Simulation summary

Task: estimate the r2SCAN molecular dynamics result for the recoil ejection of TiO from the surface of (100) surface of TiN, bare before 8.4 N per nm² were replaced by O (outward-normal kick to the whole TiO group incl. shared ligands, 2 Ti-N, 2 Ti-O and 4 O-Ti bonds to the surface, Ti 0.36 Å below the highest atom, 0.71 nm² cell, 0 K, one trajectory, 10.32 eV recoil).
Answer: magnetic moment within the TiO's atomic spheres (at 9.54 fs) 0.83 μB, magnetic moment within the TiO's atomic spheres (at 20.12 fs) 1.20 μB, magnetic moment within the TiO's atomic spheres (at 31.69 fs) 1.34 μB, magnetic moment within the TiO's atomic spheres (at 44.69 fs) 1.19 μB, magnetic moment within the TiO's atomic spheres (at 62.43 fs) 1.34 μB and magnetic moment within the TiO's atomic spheres (at 82.05 fs) 1.60 μB